Calculated properties

GGA-PBEsol gives the silver gold phosphide AgAu5P in #123 a V/N of 17 Å3/atom.
DFT-LDA gives Ta5Nb3 intermetallic in #123 an electronic density of states near the Fermi level (within about 0.2 eV) of 1.477 states/eV per atom.